- MnNiS4 (C2/m): hybrid DFT (HSE06) mean density of states in a window of roughly ±0.2 eV centred on E_F 0.130 states/eV per atom, DOS spin polarization near E_F 95.59 %, maximum site-projected spin moment 3.342 Bohr magnetons
- TaNb2WC4 (R3m), (11-20)-oriented surface, film thickness 4.7 Å: hybrid DFT (HSE06) mean density of states in a window of roughly ±0.2 eV centred on E_F 0.424 states/eV per atom
- TiNiAl2, (001) slab, approximately 12 Å thick, indexed in the ordered unit cell, with Cu on the outermost Al sites: DFT-LDA mean density of states in a window of roughly ±0.2 eV centred on E_F 0.655 states/eV per atom
- Ag2CuSbSe4 (I-42m), (100)-oriented surface, film thickness 8.6 Å: DFT (r2SCAN) mean density of states in a window of roughly ±0.2 eV centred on E_F 0.510 states/eV per atom
- TaNi4Ga (C2/m), (010)-oriented surface, film thickness 3.9 Å: DFT (r2SCAN) mean density of states in a window of roughly ±0.2 eV centred on E_F 1.226 states/eV per atom
- Ba2Pt2Al (R-3m), (11-20)-oriented surface, film thickness 4.4 Å: DFT (PBEsol) (remark: doubtful) mean density of states in a window of roughly ±0.2 eV centred on E_F 0.683 states/eV per atom
- SrIn5 (Cmmm), (100) surface, 9.4 Å film: hybrid DFT (HSE06) mean density of states in a window of roughly ±0.2 eV centred on E_F 0.479 states/eV per atom
- GaB2As2Sb (Imm2), (100) surface, 5.3 Å film: mBEEF mean density of states in a window of roughly ±0.2 eV centred on E_F 0.068 states/eV per atom
- Zr2MoRh (Fm-3m), (110)-oriented surface, film thickness 9.2 Å: DFT (r2SCAN) mean density of states in a window of roughly ±0.2 eV centred on E_F 0.970 states/eV per atom
- SrPdMnGe2 (I-4m2): r²SCAN-L mean density of states in a window of roughly ±0.2 eV centred on E_F 0.427 states/eV per atom, DOS spin polarization near E_F 30.02 %, maximum site-projected spin moment 3.432 Bohr magnetons
- Mg4Au3In (R-3m), (10-10)-oriented surface, film thickness 5.4 Å: HISS (remark: doubtful: the cells may differ in a second way, such as a distortion that only some of them made, so their differences needn't come from the stated change) mean density of states in a window of roughly ±0.2 eV centred on E_F 0.330 states/eV per atom
- VWTaC3 (P3m1): SG4 mean density of states in a window of roughly ±0.2 eV centred on E_F 0.495 states/eV per atom
- Ti6In2N (Fm-3m), (111) surface, 9.5 Å film: DFT (PBEsol) mean density of states in a window of roughly ±0.2 eV centred on E_F 1.441 states/eV per atom
- PdF3 (P321), (10-10)-oriented surface, film thickness 15.6 Å: DFT (r2SCAN) mean density of states in a window of roughly ±0.2 eV centred on E_F 0.425 states/eV per atom
- YbAu2Si2, (100) slab, ≈11-Å-thick layer: SCAN+rVV10 mean density of states in a window of roughly ±0.2 eV centred on E_F 0.399 states/eV per atom
- ZrTiS2Se2 (P2/m), 2D sheet, 2-layer: DFT-LDA mean density of states in a window of roughly ±0.2 eV centred on E_F 0.123 states/eV per atom
- Zr5CN4 (Immm), (010)-oriented surface, film thickness 9.1 Å: hybrid DFT (HSE06) mean density of states in a window of roughly ±0.2 eV centred on E_F 0.265 states/eV per atom
- PdAu2Sn6, (100) slab, approximately 10 Å thick, indexed in the ordered unit cell, with Ge on the outermost Sn sites: DFT-LDA (remark: doubtful) mean density of states in a window of roughly ±0.2 eV centred on E_F 0.563 states/eV per atom
- Ti3Sn (Cmcm), (110)-oriented surface, film thickness 10.0 Å: hybrid DFT (HSE06) mean density of states in a window of roughly ±0.2 eV centred on E_F 0.620 states/eV per atom
- ScInO (R-3m): DFT-LDA mean density of states in a window of roughly ±0.2 eV centred on E_F 0.362 states/eV per atom
- BaCa2Mg2Sn2 (R-3m), (10-11)-oriented surface, film thickness 8.7 Å: DFT (PBEsol) mean density of states in a window of roughly ±0.2 eV centred on E_F 0.685 states/eV per atom
- Mg4Sc5Rh (P4/mmm), (101)-oriented surface, film thickness 9.6 Å: MGGAC (remark: doubtful) mean density of states in a window of roughly ±0.2 eV centred on E_F 1.033 states/eV per atom
- CaAg3In (I4mm), (100)-oriented surface, film thickness 6.2 Å: HISS+SOC mean density of states in a window of roughly ±0.2 eV centred on E_F 0.467 states/eV per atom
- SrMgAgAl2 (Imm2), (010) surface, 6.8 Å film: DFT (r2SCAN) mean density of states in a window of roughly ±0.2 eV centred on E_F 0.643 states/eV per atom
- TaNiGa, (110) film, about 12 Å thick: HISS+SOC mean density of states in a window of roughly ±0.2 eV centred on E_F 0.396 states/eV per atom
- MgAg3In3, (0001) film, about 11 Å thick (on the ordered crystal's own axes): DFT (PBEsol) (remark: doubtful) mean density of states in a window of roughly ±0.2 eV centred on E_F 0.365 states/eV per atom
- NiCu2 (P-3m1), (10-10)-oriented surface, film thickness 10.8 Å: DFT-LDA mean density of states in a window of roughly ±0.2 eV centred on E_F 0.688 states/eV per atom
- BaYAg2 (P4/mmm), (110) surface, 10.6 Å film: MS-PBEl mean density of states in a window of roughly ±0.2 eV centred on E_F 0.952 states/eV per atom
- SrZn2Al5 (Immm), (010)-oriented surface, film thickness 7.3 Å: hybrid DFT (HSE06) (remark: doubtful) mean density of states in a window of roughly ±0.2 eV centred on E_F 0.421 states/eV per atom
- YAuCuSi2 (I-4m2), (100)-oriented surface, film thickness 12.1 Å: HSEsol (remark: doubtful) mean density of states in a window of roughly ±0.2 eV centred on E_F 0.227 states/eV per atom
- Ta4Rh (I4/m), (110)-oriented surface, film thickness 15.1 Å: MS1 mean density of states in a window of roughly ±0.2 eV centred on E_F 0.994 states/eV per atom
- Fe3Co2 (P4/mmm): DFT-LDA mean density of states in a window of roughly ±0.2 eV centred on E_F 0.536 states/eV per atom, DOS spin polarization near E_F -40.84 %, maximum site-projected spin moment 2.838 Bohr magnetons